DFT results

r2SCAN+rVV10 predicts that the removal of one surface atom as Ru(g) on ruthenium (10-10) surface, bare before adsorption, with 13.1 × 10¹⁴ N atoms/cm² adsorbed (A = 0.92 nm² per surface cell) (remark: not checked against measurements; a rebuilt layer, which a real surface needn't reach; an upper bound; r2SCAN+rVV10's magnetism here may be an artefact) has a removal energy (at the easiest site found, with any ligands taken from the surface) of 7.06 eV.

r2SCAN+rVV10 gives the removal of one surface atom as H2O(g) on TiO2-terminated tetragonal SrTiO3(001), initially clean, with 7.4 HCl nm⁻² adsorbed (A = 1.21 nm² per surface cell) (remark: not checked against measurements; a rebuilt layer, which a real surface needn't reach; an upper bound) a removal energy (at the easiest site found, with any ligands taken from the surface) of 2.03 eV.

rev-vdW-DF2//r2SCAN+rVV10 predicts that the removal of one surface atom as MoF6(g) on monolayer MoS2, after replacing 8.6 S per nm² by F (1.40 nm² cell) (remark: not checked against measurements; a rebuilt layer, which a real surface needn't reach; an upper bound; its electronic state is in doubt) has a removal energy (at the easiest site found, with any ligands taken from the surface) of 9.18 eV.

RPBE//r2SCAN+rVV10 predicts that the removal of one surface atom as WO2F2(g) on initially bare monoclinic WO3(001), after adsorbing 3.7 HF per nm² (1.08 nm² cell) (remark: not checked against measurements; an upper bound) has a removal energy (at the easiest site found, with any ligands taken from the surface) of 0.92 eV.

r2SCAN+rVV10 gives the removal of one surface atom as AgBr(g) on initially bare Ag(111), after adsorbing 3.5 Br per nm² (0.86 nm² cell) (remark: not checked against measurements; an upper bound) a removal energy (at the easiest site found, with any ligands taken from the surface) of 3.83 eV.

RPBE//r2SCAN+rVV10 predicts that the removal of one surface atom as GeCl2(g) on germanium (100)-(2×1) with a single hydrogen on each dimer atom, after adsorbing 2.3 HCl per square nanometre (A = 1.28 nm² per surface cell) (remark: not checked against measurements; a rebuilt layer, which a real surface needn't reach; an upper bound) has a removal energy (at the easiest site found, with any ligands taken from the surface) of 1.31 eV.

r2SCAN+rVV10 gives the removal of one surface atom as Au(g) on gold (100) surface, bare before adsorption, with 3.0 × 10¹⁴ I atoms/cm² adsorbed (A = 1.34 nm² per surface cell) (remark: not checked against measurements; an upper bound) a removal energy (at the easiest site found, with any ligands taken from the surface) of 3.85 eV.

HSE06//r2SCAN+rVV10 predicts that the removal of one surface atom as SiCl(g) on 4H polytype SiC(11-20), adsorbed Cl coverage 7.5 nm⁻² on the initially clean surface (A = 1.07 nm² per surface cell) (remark: not checked against measurements; an upper bound) has a removal energy (at the easiest site found, with any ligands taken from the surface) of 3.90 eV.

r2SCAN+rVV10 gives the removal of one surface atom as Si(g) on Si0.5Ge0.5(100)-(2×1), with one H on each dimer atom, after adsorbing 19.6 O per nm² (1.23 nm² cell) (remark: not checked against measurements; a rebuilt layer, which a real surface needn't reach; an upper bound; one random arrangement of the alloy) a removal energy (at the easiest site found, with any ligands taken from the surface) of 8.29 eV.

HSE06//r2SCAN+rVV10 predicts that the removal of one surface atom as NH3(g) on GaN(10-10), with one OH on each top Ga and one H on each top N, after adsorbing 2.0 HCl per nm² (0.99 nm² cell) (remark: not checked against measurements; an upper bound) has a removal energy (at the easiest site found, with any ligands taken from the surface) of 0.17 eV.

HSE06//r2SCAN+rVV10 gives the removal of one surface atom as AlF3(g) on rearranged form of fluorinated α-Al2O3(1-102), with terminal F and bridging F, after replacing 2.5 O per nm² by 2 F each (A = 1.22 nm² per surface cell) (remark: not checked against measurements; a rebuilt layer, which a real surface needn't reach; an upper bound) a removal energy (at the easiest site found, with any ligands taken from the surface) of 3.03 eV.

RPBE//r2SCAN+rVV10 predicts that the removal of one surface atom as Rh(g) on rhodium (111) surface, bare before adsorption, with 8.0 × 10¹⁴ S atoms/cm² adsorbed (A = 0.75 nm² per surface cell) (remark: not checked against measurements; an upper bound; r2SCAN+rVV10's magnetism here may be an artefact) has a removal energy (at the easiest site found, with any ligands taken from the surface) of 5.74 eV.

RPBE//r2SCAN+rVV10 gives the removal of one surface atom as CCl(g) on diamond(111), with one H on each top C atom, after replacing 9.1 H per nm² by Cl (A = 0.88 nm² per surface cell) (remark: not checked against measurements; an upper bound) a removal energy (at the easiest site found, with any ligands taken from the surface) of 7.01 eV.

r2SCAN+rVV10 predicts that the removal of one surface atom as ZrCl4(g) on Cl-covered ZrN(100) at a coverage of 7.2 Cl atoms/nm², starting from the clean surface (A = 0.84 nm² per surface cell) (remark: not checked against measurements; an upper bound) has a removal energy (at the easiest site found, with any ligands taken from the surface) of 4.88 eV.

rev-vdW-DF2//r2SCAN+rVV10 gives the removal of one surface atom as Pd(g) on initially bare Pd(111), after adsorbing 5.1 Br per nm² (0.79 nm² cell) (remark: not checked against measurements; an upper bound; its electronic state is in doubt; r2SCAN+rVV10's magnetism here may be an artefact) a removal energy (at the easiest site found, with any ligands taken from the surface) of 4.65 eV.

RPBE//r2SCAN+rVV10 gives the removal of one surface atom as NH3(g) on H/β-Si3N4(10-10) (9.1 adatoms per nm² on the initially bare surface) (A = 1.32 nm² per surface cell) (remark: not checked against measurements; a rebuilt layer, which a real surface needn't reach; an upper bound) a removal energy (at the easiest site found, with any ligands taken from the surface) of 5.27 eV.